the YSc3In2N6 (100) surface [No. 12] (14.6 Å film) was studied in PET-OMat-S (machine-learned potential), where its surface energy σ equals 1.97 J/m2. Within EAM (force field), the PdAu (100) surface [No. 129] (8.6 Å film) is found to have a surface energy σ of 1.43 J/m2. Within CHGNet 0.3.0 (machine-learned potential), the ZrTi4N5 (001) surface [No. 87] (8.6 Å film) is found to have a surface energy σ of 0.74 J/m2. Within optB88-vdW, the (001) surface of RhSn [P213] (7.7 Å film) (remark: doubtful: it includes the strain energy of another functional's geometry) is found to have a surface energy σ of 0.92 J/m2. Within DFT-PBE, the Cu2SnBi (11-20) surface [No. 187] (8.5 Å film) (remark: doubtful: it includes the strain energy of another functional's geometry) is found to have a surface energy σ of 0.59 J/m2. The (0001) surface of WRh3 [P63/mmc] (8.8 Å film) was studied in WC (remark: doubtful: it includes the strain energy of another functional's geometry), where its surface energy σ equals 2.78 J/m2. the antifluorite lithia (110) surface (14.7 Å film) was studied in DFT-PBEsol (remark: doubtful: it includes the strain energy of another functional's geometry), where its surface energy σ equals 1.01 J/m2. the zinc-blende gallium(III) phosphide (110) surface (7.8 Å film) was studied in revPBE (remark: doubtful: it includes the strain energy of another functional's geometry), where its surface energy σ equals 0.63 J/m2. Measurements on it find a surface energy of 1.9 J/m² (zinc-blende, (110) face). The (010) facet of HfTiO4 (hafnium titanate) [No. 11] (7.3 Å film) was studied in SevenNet-l3i5 (machine-learned potential), where its surface energy σ equals 0.59 J/m2. the β-nickel monoaluminide (101) surface (12.2 Å film) was studied in DFT (LDA), where its surface energy σ equals 2.05 J/m2. Within DFT-r2SCAN, the Pb2SnSe2Te (110) surface [No. 139] (6.1 Å film) (remark: doubtful: it includes the strain energy of another functional's geometry) is found to have a surface energy σ of 0.17 J/m2. The (110) facet of NbO (niobium monoxide) [No. 221] (4.0 Å film) was studied in DFT-PBEsol, where its surface energy σ equals 2.92 J/m2. the GaAlO3 (010) surface [No. 9] (8.4 Å film) was studied in SevenNet-0+D3(BJ) (machine-learned potential), where its surface energy σ equals 1.15 J/m2. the SrAlSi (11-20) surface [No. 187] (4.2 Å film) was studied in WC (remark: doubtful: it includes the strain energy of another functional's geometry), where its surface energy σ equals 1.00 J/m2. the double perovskite strontium zinc tungstate (010) surface [No. 14] (5.7 Å film) was studied in PET-OMAD-S (machine-learned potential), where its surface energy σ equals 0.93 J/m2. The (100) surface of YNi2Ge2 [I4/mmm] (4.1 Å film) was studied in DFT-PBE, where its surface energy σ equals 1.34 J/m2. the NiPdSi2 (100) surface [No. 31] (10.2 Å film) was studied in AM05 (remark: doubtful: it includes the strain energy of another functional's geometry), where its surface energy σ equals 1.88 J/m2. Within DFT-PBE, the InBNAs (11-20) surface [No. 160] (3.5 Å film) (remark: doubtful: it includes the strain energy of another functional's geometry) is found to have a surface energy σ of 0.57 J/m2. the GaAlSb2 (11-20) surface [No. 156] (11.0 Å film) was studied in BLYP+D3, where its surface energy σ equals 0.60 J/m2. Within DFT-PBEsol, the MoRu (11-20) surface [No. 187] (9.6 Å film) is found to have a surface energy σ of 2.96 J/m2. The (10-10) surface of HfRhGa [P-62m] (18.8 Å film) was studied in PET-OMAD-S (machine-learned potential), where its surface energy σ equals 1.99 J/m2. Within DFT-PBE, the (001) facet of CoB (cobalt monoboride) [No. 62] (5.8 Å film) (remark: doubtful: it includes the strain energy of another functional's geometry) is found to have a surface energy σ of 3.07 J/m2. the PbFCl-type SrFBr (100) surface (6.3 Å film) was studied in DFT-PBEsol, where its surface energy σ equals 0.53 J/m2. the Co3Ga (0001) surface [No. 194] (4.0 Å film) was studied in DFT-PBEsol, where its surface energy σ equals 1.88 J/m2.